hexagonal HfN (P6_3/mmc, no. 194), (10-10) face, film thickness 5.4 Å / DFT (r2SCAN) / density of states within about 0.2 eV of the Fermi energy 0.248 states/eV per atom
Te, slab model of the (0001) surface, approximately 14 Å thick, with Se on the outermost Te sites / PBEsol+D3(BJ) / density of states within about 0.2 eV of the Fermi energy 0.388 states/eV per atom
HfZrC2 (R-3m), (11-20) surface, 5.0 Å film / DFT-PBE / density of states within about 0.2 eV of the Fermi energy 0.489 states/eV per atom
orthorhombic CoCuSi2 (Pmc2_1, no. 26) / DFT-PBEsol / density of states within about 0.2 eV of the Fermi energy 0.305 states/eV per atom
monoclinic GeNi2Si (P2_1, no. 4), (100) face, film thickness 4.6 Å / DFT-PBE / density of states within about 0.2 eV of the Fermi energy 0.412 states/eV per atom
tetragonal InLa2Ni2 (P4/mbm, no. 127) / DFT-PBEsol / density of states within about 0.2 eV of the Fermi energy 0.660 states/eV per atom
trigonal AsGa2N (P3m1, no. 156) / DFT-PBE / density of states within about 0.2 eV of the Fermi energy 0.142 states/eV per atom
TiCoCuAl (P4mm), (110) surface, 7.9 Å film / r2SCAN+rVV10 / density of states within about 0.2 eV of the Fermi energy 0.618 states/eV per atom
tetragonal Ag2Si2Sr (I4/mmm, no. 139), (100) face, film thickness 6.6 Å / DFT-PBE (remark: doubtful) / density of states within about 0.2 eV of the Fermi energy 0.373 states/eV per atom
tetragonal CoRu (P4/mmm, no. 123), (110) face, film thickness 10.8 Å / DFT (LDA) / density of states within about 0.2 eV of the Fermi energy 1.661 states/eV per atom / maximum atom-resolved spin moment 0.391 μB
AgInNaY, slab model of the (110) surface, approximately 8 Å thick, with Cd on the outermost In sites / DFT-PBE / density of states within about 0.2 eV of the Fermi energy 0.808 states/eV per atom
monoclinic Ge2MoSi2W (C2/m, no. 12) / optB86b-vdW / density of states within about 0.2 eV of the Fermi energy 0.130 states/eV per atom
hexagonal Ti (P6/mmm, no. 191), (11-20) face, film thickness 6.8 Å / PW91 / density of states within about 0.2 eV of the Fermi energy 1.958 states/eV per atom
TiAl (P4/nmm), (100) surface, 9.8 Å film / DFT (r2SCAN) / density of states within about 0.2 eV of the Fermi energy 0.875 states/eV per atom
TiGa3 (Pm-3m), (111) surface, 11.4 Å film / DFT-PBEsol / density of states within about 0.2 eV of the Fermi energy 0.325 states/eV per atom
CoAuZn2 (P4/mmm) / DFT-PBE / density of states within about 0.2 eV of the Fermi energy 0.462 states/eV per atom / Fermi-surface average of vF 4.525 10⁵ m/s / spin polarization P close to the Fermi level 19.98 % / maximum atom-resolved spin moment 0.260 μB
orthorhombic CoFe (Cmmm, no. 65), (010) face, film thickness 10.0 Å / PW91 / density of states within about 0.2 eV of the Fermi energy 0.980 states/eV per atom / spin polarization P close to the Fermi level -68.68 % / maximum atom-resolved spin moment 2.704 μB
PtCuAl4 (P4/mmm), (101) surface, 13.4 Å film / DFT (r2SCAN) / density of states within about 0.2 eV of the Fermi energy 0.378 states/eV per atom
rhombohedral C3NTi4 (R-3m, no. 166), (11-20) face, film thickness 6.1 Å / DFT-PBE / density of states within about 0.2 eV of the Fermi energy 0.468 states/eV per atom
orthorhombic MoTa (Cmmm, no. 65), (100) face, film thickness 11.2 Å / DFT-PBE / density of states within about 0.2 eV of the Fermi energy 1.158 states/eV per atom
Ni (Fm-3m), (111) surface, 4.1 Å film / DFT-PBEsol / density of states within about 0.2 eV of the Fermi energy 2.000 states/eV per atom / spin polarization P close to the Fermi level -81.27 % / maximum atom-resolved spin moment 0.708 μB
epsilon-FeSi-type NiSi / DFT-PBE / density of states within about 0.2 eV of the Fermi energy 0.328 states/eV per atom
TaWN2 (Imm2), (100) surface, 8.7 Å film / DFT (r2SCAN) / density of states within about 0.2 eV of the Fermi energy 0.317 states/eV per atom
hexagonal CoCu (P-6m2, no. 187), (11-20) face, film thickness 6.1 Å / DFT-PBEsol / density of states within about 0.2 eV of the Fermi energy 1.116 states/eV per atom / spin polarization P close to the Fermi level -73.31 % / maximum atom-resolved spin moment 1.863 μB
trigonal MoTaW (P3m1, no. 156) / DFT-PBE / density of states within about 0.2 eV of the Fermi energy 0.474 states/eV per atom
Pd (Fm-3m) / PBE+SOC / density of states within about 0.2 eV of the Fermi energy 2.103 states/eV per atom / Fermi-surface average of vF 2.812 10⁵ m/s
hcp Hf, (10-10) face, film thickness 16.6 Å / DFT-PBE / density of states within about 0.2 eV of the Fermi energy 1.089 states/eV per atom
orthorhombic BrCoS (Pmmn, no. 59), atomically thin sheet, 2 layers thick / rev-vdW-DF2 / density of states within about 0.2 eV of the Fermi energy 0.303 states/eV per atom
tetragonal BiIn (P4/nmm, no. 129), (100) face, film thickness 7.3 Å / DFT-PBE (remark: doubtful) / density of states within about 0.2 eV of the Fermi energy 0.514 states/eV per atom
cubic PdSi (P2_13, no. 198), (001) face, film thickness 7.3 Å / DFT-PBEsol / density of states within about 0.2 eV of the Fermi energy 0.338 states/eV per atom
AgCl, (001) film, about 11 Å thick, with Au for the outermost Ag / r2SCAN+D4 / density of states within about 0.2 eV of the Fermi energy 0.105 states/eV per atom
rhombohedral AgAu (R-3m, no. 166), (10-11) face, film thickness 7.5 Å / DFT-PBE / density of states within about 0.2 eV of the Fermi energy 0.308 states/eV per atom